1. tetragonal Ti₂AlSi (space group P4/mmm): N12 ΔEf -0.65 eV atom⁻¹
2. AgAu5Cd2 (space group I4/mmm), on the lattice of AgAu5In2: HSE (remark: doubtful: it relaxed to a cell whose proportions differ from the given one's by over 8%) density of states N(E) averaged over approximately EF ± 0.2 eV 0.232 states/eV per atom
3. C15 Cr₂Zr (space group Fd3̄m): PET-OMat-S (machine-learned potential) ΔEf -0.04 eV atom⁻¹
4. tetragonal Ag₂Au₃Zn (space group P4/mmm): HSE incompressibility 118 GPa
5. orthorhombic V₃Cu (space group Cmmm), at 10 GPa: MS-B86bl density of states N(E) averaged over approximately EF ± 0.2 eV 0.863 states/eV per atom, mean magnitude of the group velocity on the Fermi surface 3.460 10⁵ m/s
6. rhombohedral InAl₃As₂Sb₂ (space group R3m), +3% biaxial strain in the (0001) plane, other dimensions held: DD-r2SCANH calculated bandgap 1.01 eV
7. tetragonal SrScPt₂Zn (space group I4̄m2): HSE ΔEf -0.96 eV atom⁻¹
8. rhombohedral NaAuH₂ (space group R3̄m): GGA-PBEsol (remark: without LO-TO splitting) highest Γ-point phonon frequency 2084 cm^-1
9. cubic MgZrIrIn (space group F4̄3m), +3% biaxial strain in the (001) plane: PET-OMat-S (machine-learned potential) softest optical mode frequency at q = 0 (negative if unstable) 117.5 cm^-1
10. orthorhombic Sc₂OS₂ (space group Cmc2₁): r2SCAN+D3(BJ) calculated bandgap 2.08 eV
11. monoclinic Cd₃SbBr₂Cl (space group Pm): GGA-PBEsol (remark: without LO-TO splitting) highest Γ-point phonon frequency 238 cm^-1
12. Ba2OTe (space group P4/nmm): MACE-MPA-0 (machine-learned potential) (remark: without LO-TO splitting) highest Γ-point phonon frequency 363 cm^-1